Simulation summary

Calculations on tetragonal intermetallic WRuNi2 in I-4m2 with PBEsol yield a bulk modulus of 294 GPa. With PET-OMat-S (machine-learned potential), we obtain for rhombohedral zinc silicon nitride (ZnSiN2) in R-3m a bulk modulus of 221 GPa. Calculations on monoclinic Al4Si4As3P in Cm with PBEsol yield a bulk modulus of 80 GPa. With rVV10, we obtain for trigonal NbPtS3Se in P3m1 a bulk modulus of 49 GPa. Calculations on rhombohedral rubidium lanthanum bromide Rb3LaBr6 in R-3 with SevenNet-0 (machine-learned potential) yield a bulk modulus of 8 GPa. Calculations on orthorhombic intermetallic Mg2AuIn in Cmmm with PET-OMat-S (machine-learned potential) yield a bulk modulus of 61 GPa. With GFN1-xTB (tight binding), we obtain for tetragonal InGa4P3As2 in I-4m2 a bulk modulus of 65 GPa. With r2SCAN, we obtain for Mg3CoMn6O16 in P3m1 (remark: not the ground state) a bulk modulus of 165 GPa. With PBEsol, we obtain for monoclinic actinium indium sulfide AcInS2 in P21/m a bulk modulus of 61 GPa. Calculations on tetragonal intermetallic HfIn2Al in I-4m2 with PBEsol yield a bulk modulus of 97 GPa. Calculations on orthorhombic titanium nitride Ti4N3 in Cmmm with GFN1-xTB (tight binding) yield a bulk modulus of 216 GPa. With PBEsol, we obtain for rhombohedral lithium zinc nitride Li4ZnN2 in R-3m a bulk modulus of 69 GPa. Calculations on tetragonal LuScCu2O2Te2 in P4mm with PBEsol+U+D3(BJ)-ATM yield a bulk modulus of 97 GPa. Calculations on hexagonal cesium silver telluride CsAgTe in P63/mmc with PBEsol yield a bulk modulus of 27 GPa. Calculations on orthorhombic magnesium cadmium zinc selenide MgCd2ZnSe4 in Pmm2 with PBEsol yield a bulk modulus of 53 GPa. Calculations on cubic magnesium zinc selenide Mg3ZnSe4 in P-43m with PET-OMat-S (machine-learned potential) yield a bulk modulus of 47 GPa. Calculations on tetragonal Cd5OSe4 in I-4m2 with PET-OMAD-S (machine-learned potential) yield a bulk modulus of 58 GPa. With rVV10, we obtain for trigonal HfTi2S5Se in P3m1 a bulk modulus of 41 GPa. Calculations on trigonal zirconium tantalum carbide ZrTa5C6 in P-3m1 with PET-OMat-S (machine-learned potential) yield a bulk modulus of 292 GPa. With HSE06, we obtain for Mg2Cd2S3Te in Cmmm a bulk modulus of 71 GPa. Calculations on MgYAu2Zn2 in P-3m1 with PET-OMAD-S (machine-learned potential) yield a bulk modulus of 88 GPa. Calculations on rhombohedral Lu6TeS12 in R-3 with PET-OMat-S (machine-learned potential) yield a bulk modulus of 68 GPa. With MACE-MPA-0 (machine-learned potential), we obtain for orthorhombic BaCa3Ir2Ag2N2 in Fmmm a bulk modulus of 57 GPa. Calculations on Hf2TiSiO8 in I-4m2 with PBEsol yield a bulk modulus of 222 GPa.